Simulation summary

When titanium monosulfide (space group P-6m2, No. 187) is calculated with r²SCAN, the avg. Fermi velocity v_F is 2.407 10⁵ m/s.